Simulation summary

At the PBEsol level, SnGe3S4 (space group Pm) (+1% uniaxial strain along [100]) shows a lattice constant a of 3.942 Å, a lattice constant b of 7.663 Å, a lattice constant c of 5.509 Å, a density of 4.641 g/cm³, a mean distance to the nearest neighbour of 2.552 Å and a shortest distance from Ge to its first shell of neighbours of 2.503 Å.
According to PBE, B2 Ga2 P1 Sb3 (space group R3m) has a volume of 22 Å³ per atom.
According to PBEsol, O6 Pb1 Sr2 Ti1 (space group P4/mmm) has a lattice constant a of 4.073 Å, a lattice constant c of 8.103 Å, a density of 6.501 g/cm³, a mean distance to the nearest neighbour of 2.141 Å and a shortest distance from Pb to another atom of 2.037 Å.
According to PBE, C3 Nb2 Ta1 (space group P-3m1) (under uniaxial strain of +2.4% in the [0001] direction) has a volume of 11 Å³ per atom.